First-principles data

RbHgBiBr6 (P312); DFT-r2SCAN (remark: doubtful); hole mass (harmonic mean over directions) 7.471 m_e